Crystal; System; Functional; Remark; Result
SiCl₃I on the Mo/Si-terminated (110) surface of tetragonal MoSi₂; -; optB88-vdW//rev-vdW-DF2; the same calculation in rev-vdW-DF2 missed its lab check on binding energies; "harmonic free energy of adsorption at 10 Pa and 200 °C -1.04 eV; harmonic free energy of adsorption at 10 Pa and 300 °C -0.79 eV; harmonic free energy of adsorption at 10 Pa and 400 °C -0.54 eV"
Al(Me-amd)(CH3)2 adsorbed on Al-terminated θ-CuAl2(001); Me-amd: N,N'-dimethylacetamidinate; r2SCAN+rVV10//rev-vdW-DF2; "the same calculation in rev-vdW-DF2 missed its lab check on binding energies; some starts fell apart, so it may be short-lived"; harmonic free energy of adsorption at 10 Pa and 300 °C 0.05 eV
N₂ on the Al-terminated (101̄1) surface of Ni₂Al₃; -; optB88-vdW//rev-vdW-DF2; the same calculation in rev-vdW-DF2 missed its lab check on binding energies; "harmonic free energy of adsorption at 10 Pa and 200 °C -0.13 eV; harmonic free energy of adsorption at 10 Pa and 300 °C 0.12 eV; harmonic free energy of adsorption at 10 Pa and 400 °C 0.37 eV"
CO on the Al-terminated (110) surface of D0₂₃ ZrAl₃; -; RPBE//rev-vdW-DF2; the same calculation in rev-vdW-DF2 missed its lab check on binding energies; "harmonic free energy of adsorption at 10 Pa and 200 °C 0.48 eV; harmonic free energy of adsorption at 10 Pa and 300 °C 0.71 eV; harmonic free energy of adsorption at 10 Pa and 400 °C 0.93 eV"
BHCl₂* on Rh(100); -; RPBE//rev-vdW-DF2; the same calculation in rev-vdW-DF2 missed its lab check on binding energies; "harmonic free energy of adsorption at 10 Pa and 200 °C 0.28 eV; harmonic free energy of adsorption at 10 Pa and 300 °C 0.53 eV; harmonic free energy of adsorption at 10 Pa and 400 °C 0.77 eV"
Co(Me-amd)2 adsorbed on Co/Si-terminated CoSi2(110); Me-amd: N,N'-dimethylacetamidinate; r2SCAN+rVV10//rev-vdW-DF2; "the same calculation in rev-vdW-DF2 missed its lab check on binding energies; may be bound too weakly, as this method favours another spin"; "harmonic free energy of adsorption at 10 Pa and 200 °C -1.72 eV; harmonic free energy of adsorption at 10 Pa and 300 °C -1.29 eV; harmonic free energy of adsorption at 10 Pa and 400 °C -0.88 eV"
Al(CH3)2Cl adsorbed on Al/Ru-terminated RuAl(110); -; RPBE//rev-vdW-DF2; "the same calculation in rev-vdW-DF2 missed its lab check on binding energies; some starts fell apart, so it may be short-lived"; "harmonic free energy of adsorption at 10 Pa and 200 °C 0.53 eV; harmonic free energy of adsorption at 10 Pa and 300 °C 0.80 eV; harmonic free energy of adsorption at 10 Pa and 400 °C 1.07 eV"
CH₃N(CH₃)CH₂C(CH₃)O on the Al-terminated (100) surface of NiAl; -; rev-vdW-DF2; this method missed its lab check on binding energies; "harmonic free energy of adsorption at 10 Pa and 200 °C -1.75 eV; harmonic free energy of adsorption at 10 Pa and 300 °C -1.42 eV; harmonic free energy of adsorption at 10 Pa and 400 °C -1.09 eV"
Ir(acac)3 adsorbed on Ir(100); acac: acetylacetonate; r2SCAN+rVV10//rev-vdW-DF2; the same calculation in rev-vdW-DF2 missed its lab check on binding energies; "harmonic free energy of adsorption at 10 Pa and 200 °C -2.16 eV; harmonic free energy of adsorption at 10 Pa and 300 °C -1.78 eV; harmonic free energy of adsorption at 10 Pa and 400 °C -1.40 eV"